First-principles data

| Compound | Symmetry | Theory | Shear modulus [GPa] | Young's modulus [GPa] | Poisson ratio | Density [g/cm³] | Hydrostatic bulk modulus [GPa] | Universal anisotropy index |
|---|---|---|---|---|---|---|---|---|
| Cu-Zn compound CuZn<sub>13</sub> | C2/m, #12 | r2SCAN meta-GGA | 20.8 | 58.2 | 0.40 | 7.68 | 93.7 | 0.72 |